Computed values

At the r²SCAN level, AgCd2InS4 (I-42m, #121) shows a directionally averaged hole effective mass (harmonic mean) of 0.392 m0.
According to SCAN, Pt3Rh (Pm-3m, #221) (at 4 GPa) has an average volume per atom of 14.3 Å^3/atom.
At the SCAN+rVV10 level, Sr2PbS3 (P-3m1) shows a calculated min. direct gap of 2.345 eV.
According to GGA-PBEsol, ordered BaSi0.5Ge0.5 (Amm2, #38) has an average volume per atom of 30.8 Å^3/atom.
At the r²SCAN level, CuInS2 (P-4m2) (on the lattice of CuInSe2) shows a mean distance to the closest neighbouring atom of 2.486 angstrom and a mean distance between the sulfur site and the 4 closest atoms of 2.520 angstrom.
At the GGA-PBEsol level, ordered Sr0.25Ca0.75S (P4/mmm, #123) shows an average volume per atom of 23.5 Å^3/atom.
At the HISS+SOC level, chalcopyrite AuInTe2 (remark: doubtful: the gap is so narrow that the bands may be crossed or inverted) shows a calculated min. direct gap of 0.059 eV.
According to r²SCAN+D3(BJ), SnPt2S2Te2Se2 (Cm, #8) has an average volume per atom of 23.8 Å^3/atom.
At the GGA-PBEsol level, InAl3P2As2 (Amm2, #38) (+1.2% uniaxial strain along [100]) shows a calculated VBM–CBM gap of 0.98 eV.
At the LAK level, LaNiZnGa2 (I-4m2, #119) (remark: doubtful: it includes the strain energy of another functional's geometry) shows a formation enthalpy of -0.50 eV per atom.
According to r²SCAN, CoIrGe2 (Pmn2_1, #31) (+1% uniaxial strain along [010]) has a density of states N(E) averaged over approximately EF ± 0.2 eV of 0.693 states/eV per atom, a total energy per atom referenced to zero strain of 0.711 meV per atom and an applied uniaxial stress (σ > 0 for tension) of 1.398 GPa.
According to rMS-RPBEl, TaNbCr4C4N2 (Imm2) has an average volume per atom of 9.2 Å^3/atom.
According to HSE, Sn4Te4SeS (P2/m) (remark: doubtful: it includes the strain energy of another functional's geometry) has a formation enthalpy of -0.22 eV per atom.
At the GGA-PBEsol level, ordered ZnS0.6Te0.4 (C2, #5) (-1.5% uniaxial strain along [010]) shows a calculated VBM–CBM gap of 1.51 eV.
According to PET-OMat-S+D3(BJ) (machine-learned potential), SbSeI (P6_3mc, #186) has an elastic stiffness coefficient c44 of 9.86 GPa and a Poisson's ratio νH in the Hill approximation of 0.278.
According to HSE, In2Al3P2Sb3 (R3m, #160) (at 2 GPa) has a calculated VBM–CBM gap of 0.54 eV.
At the MS2 level, SnPbAuBr7 (P1) shows a calculated VBM–CBM gap of 1.27 eV.
According to GGA-PBEsol, Sn2PbSi (P3m1, #156) has a compression modulus of 44 GPa.
According to HSE, Al4PAs2Sb (R3m, #160) (+1% uniaxial strain along [0001]) has a calculated VBM–CBM gap of 1.03 eV.
According to rev-vdW-DF2, Mg3BN3 (P4/mmm) has a calculated VBM–CBM gap of 0.27 eV.
According to rVV10, FeCo2NiN (P4/mmm, #123) has a density of states N(E) averaged over approximately EF ± 0.2 eV of 0.991 states/eV per atom, a spin polarization ratio near the Fermi energy of -60.00 % and a largest single-site spin moment (m_max) of 2.516 μ_B.
According to r²SCAN+rVV10, ScHfAl (P4/nmm) (on the lattice of ScHfSn) has a density of states N(E) averaged over approximately EF ± 0.2 eV of 0.858 states/eV per atom.
At the GGA-PBEsol level, LuBiV2O8 (I-4, #82) (remark: without LO-TO splitting) shows a highest optical phonon frequency at Γ of 817 1/cm.
At the r²SCAN level, Ga2AlAs3 (Pmm2, #25) shows an average volume per atom of 22.8 Å^3/atom.